Computed values

At the LAK on r²SCAN geometries level, an In atom (bonded to 4 O and 1 H; to 5 O without the defect; 1.87 Å from the defect) at an O vacancy holding two H (charge 0; as two H on metals; the missing O was bonded to 3 In; nearest metals In at 2.0 Å, In at 2.2 Å, In at 2.5 Å, Zn at 2.6 Å and In at 3.6 Å) in a-In–Ga–Zn–O with cation ratio In:Ga:Zn = 3:1:1 (remark: such values missed their lab check, which had only other elements; a learned potential made the glass) shows a ¹¹⁵In C_Q of 185 MHz.
At the LAK on r²SCAN geometries level, an In atom (bonded to 6 O; 3.84 Å from the defect) at interstitial H (charge +1; as a hydroxyl; nearest metals Zn at 2.4 Å, Zn at 2.4 Å, In at 2.6 Å, Zn at 2.7 Å and In at 2.9 Å) in a-InGaZnO₄ (cooling rate 3 K/ps) (remark: such values missed their lab check, which had only other elements; a learned potential made the glass) shows a ¹¹⁵In C_Q of 247 MHz.
According to LAK on r²SCAN geometries, an In atom (bonded to 6 O at 2.08 to 2.38 Å) in amorphous In-Ga-Zn oxide (In:Ga:Zn = 10:1:1) (defect-free, quenched sample 4) (remark: such values missed their lab check, which had only other elements; a learned potential made the glass; the sign means little, as η is near 1) has a ¹¹⁵In C_Q of -151 MHz.
At the HSE06 on r²SCAN geometries level, an In atom (bonded to 6 O; 3.94 Å from the defect) at an O vacancy (charge 0; the missing O was bonded to 3 In and 1 Zn; nearest metals Zn at 1.9 Å, In at 2.0 Å, In at 2.1 Å, In at 2.3 Å and In at 3.7 Å) in a-In–Ga–Zn–O with cation ratio In:Ga:Zn = 4:1:1 (remark: such values missed their lab check, which had only other elements; a learned potential made the glass; it may ionize in a larger cell) shows a ¹¹⁵In C_Q of -310 MHz.
At the HSE06 on r²SCAN geometries level, an In atom (bonded to 5 O at 2.09 to 2.26 Å) in amorphous In-Ga oxide (In:Ga = 1:1) (defect-free, quenched sample 3) (remark: such values missed their lab check, which had only other elements; a learned potential made the glass; the sign means little, as η is near 1) shows a ¹¹⁵In C_Q of 217 MHz.
According to LAK on r²SCAN geometries, an In atom (bonded to 5 O at 2.15 to 2.18 Å) in a-In–Ga–Zn–O with cation ratio In:Ga:Zn = 1:2:1 (defect-free, quenched sample 4) (remark: such values missed their lab check, which had only other elements; a learned potential made the glass) has a ¹¹⁵In C_Q of 233 MHz.
At the LAK on r²SCAN geometries level, an In atom (bonded to 5 O at 2.05 to 2.27 Å) in amorphous In-Ga-Zn oxide (In:Ga:Zn = 2:1:2) (defect-free, quenched sample 4) (remark: such values missed their lab check, which had only other elements; a learned potential made the glass) shows a ¹¹⁵In C_Q of 248 MHz.
At the HSE06 on r²SCAN geometries level, an In atom (bonded to 6 O; to 5 O without the defect; 3.63 Å from the defect) at an O vacancy holding one H (charge +1; as H on metal; the missing O was bonded to 1 In, 1 Ga and 1 Zn; nearest metals Ga at 1.7 Å, Zn at 2.1 Å, In at 2.1 Å, In at 3.6 Å and In at 3.8 Å) in amorphous In-Ga-Zn oxide (In:Ga:Zn = 2:1:1) (remark: such values missed their lab check, which had only other elements; a learned potential made the glass) shows a ¹¹⁵In C_Q of 273 MHz.
At the HSE06 on r²SCAN geometries level, an In atom (bonded to 5 O and 1 H; to 6 O without the defect; 2.00 Å from the defect) at an O vacancy holding one H (charge +1; as H on metal; the missing O was bonded to 3 In; nearest metals In at 2.0 Å, In at 2.1 Å, In at 2.8 Å, In at 3.3 Å and In at 3.7 Å) in In-Zn-O in the amorphous phase (In:Zn at. ratio 2:1) (remark: such values missed their lab check, which had only other elements; a learned potential made the glass; the sign means little, as η is near 1) shows a ¹¹⁵In C_Q of -118 MHz.
According to r2SCAN, an In atom (bonded to 6 O; 3.13 Å from the defect) at interstitial H (charge -1; as H on metal; nearest metals Zn at 1.6 Å, Zn at 1.9 Å, In at 2.9 Å, Zn at 3.0 Å and Zn at 3.0 Å) in amorphous In-Zn oxide (In:Zn = 1:3) (remark: such values missed their lab check, which had only other elements; a learned potential made the glass; usually not the lowest form at this charge) has a ¹¹⁵In C_Q of 236 MHz and a ηQ of 0.27.
At the LAK on r²SCAN geometries level, an In atom (bonded to 6 O at 2.06 to 2.45 Å) (the lower in coupling of 2 such) in a-In–Ga–Zn–O with cation ratio In:Ga:Zn = 2:2:1 (defect-free, quenched sample 6) (remark: such values missed their lab check, which had only other elements; a learned potential made the glass) shows a ¹¹⁵In C_Q of -196 MHz.
According to r2SCAN, an In atom (neighbours O at 2.03, 2.05, 2.05 and 2.09 Å; nearest metal In at 3.27 Å; 2.46 Å from the defect) at an O vacancy (charge +2; the missing O was bonded to 2 In and 1 Ga; nearest metals In at 2.2 Å, Ga at 2.5 Å, In at 2.5 Å, Zn at 3.4 Å and In at 3.9 Å) in amorphous In-Ga-Zn oxide (In:Ga:Zn = 1:1:2) (remark: such values missed their lab check, which had only other elements; a learned potential made the glass; includes a lasting rearrangement of the glass) has a ¹¹⁵In C_Q of 263 MHz and a ηQ of 0.48.